Computed values

According to DFT (r2SCAN), O added to a threefold-coordinated Si atom (bonded to three C) near the interface of SiO2 with the polar surfaces of 4H-SiC (model 3) (d = 0.7 Å into 4H-SiC, interface 1: SiO2/Si-face 4H-SiC(0001)) (remark: one site in one model; the site was built around H, so may be tight; a lower structure may be missing; the passivant also bonds to other atoms; the defect moves or rebonds away from this site; not checked against measurements) has a binding energy (positive if bound) relative to a free O atom (charge +1 before and after) of 3.53 eV.
At the HISS level, a dangling bond on a Si atom back-bonded to three Si atoms, with O added, near the interface between Al2O3 and Si(001) (d = 0.9 Å into Si, interface 1: upper Si(001)/Al2O3) (remark: one site in one model; the site was built around H, so may be tight; a lower structure may be missing; the passivant also bonds to other atoms; not checked against measurements) shows a binding energy (positive if bound) relative to a free O atom (charge -1 before and after) of 6.54 eV, a binding energy (positive if bound) relative to a free O atom (Fermi level at the VBM of Si) of 5.50 eV, a binding energy (positive if bound) relative to a free O atom (Fermi level at mid-gap of Si) of 6.38 eV and a binding energy (positive if bound) relative to a free O atom (Fermi level at the CBM of Si) of 6.54 eV.